LaScMgGa in #216
functional: DFT-r2SCAN
ratio of absorption cross-section to particle volume for a small sphere suspended in water at wavelengths of 400 to 700 nm: 14 μm²/μm³
ratio of absorption cross-section to particle volume for a small sphere suspended in water at wavelengths of 700 to 1350 nm: 4.2 μm²/μm³

Sr2MgGa3 in #69
functional: DFT-r2SCAN
ratio of absorption cross-section to particle volume for a small sphere suspended in water at wavelengths of 400 to 700 nm: 23 μm²/μm³
ratio of absorption cross-section to particle volume for a small sphere suspended in water at wavelengths of 700 to 1350 nm: 5.0 μm²/μm³

Ca2Pt4CuAs3 in #115
functional: DFT-r2SCAN
ratio of absorption cross-section to particle volume for a small sphere suspended in water at wavelengths of 400 to 700 nm: 20 μm²/μm³
ratio of absorption cross-section to particle volume for a small sphere suspended in water at wavelengths of 700 to 1350 nm: 8.1 μm²/μm³

BaPdAuGaSn in #129
functional: DFT-r2SCAN
ratio of absorption cross-section to particle volume for a small sphere suspended in water at wavelengths of 400 to 700 nm: 28 μm²/μm³
ratio of absorption cross-section to particle volume for a small sphere suspended in water at wavelengths of 700 to 1350 nm: 5.6 μm²/μm³

Sc2ZrSnB in #123
functional: DFT-r2SCAN
ratio of absorption cross-section to particle volume for a small sphere suspended in water at wavelengths of 400 to 700 nm: 11 μm²/μm³
ratio of absorption cross-section to particle volume for a small sphere suspended in water at wavelengths of 700 to 1350 nm: 2.9 μm²/μm³

RhGeS3 in P21/m
functional: r2SCAN+rVV10
ratio of absorption cross-section to particle volume for a small sphere suspended in water at wavelengths of 400 to 700 nm: 12 μm²/μm³
ratio of absorption cross-section to particle volume for a small sphere suspended in water at wavelengths of 700 to 1350 nm: 3.0 μm²/μm³

Nd2BiN in #129
functional: r2SCAN+rVV10
ratio of absorption cross-section to particle volume for a small sphere suspended in water at wavelengths of 400 to 700 nm: 10 μm²/μm³
ratio of absorption cross-section to particle volume for a small sphere suspended in water at wavelengths of 700 to 1350 nm: 4.3 μm²/μm³

Ti2RuZn in #123
functional: DFT-r2SCAN
ratio of absorption cross-section to particle volume for a small sphere suspended in water at wavelengths of 400 to 700 nm: 11 μm²/μm³
ratio of absorption cross-section to particle volume for a small sphere suspended in water at wavelengths of 700 to 1350 nm: 3.2 μm²/μm³